Simulation summary

According to r2SCAN+rVV10 shifted to the HSE06 gap, Sr5InSe6 (space group C2/m) has a refractive index n for 589 nm light polarised at 44° to the c axis of 2.71, a refractive index for 589 nm light polarised at an angle of 25° to the a-axis of 2.78 and a RI at 589 nm (along b) of 2.80.

According to r2SCAN shifted to the HSE06 gap, tetragonal Bi2EuO4Br (space group P4/mmm, No. 123) has a refractive index perpendicular to the c axis at 589 nm of 2.35 and a c-axis refractive index at 589 nm of 2.25.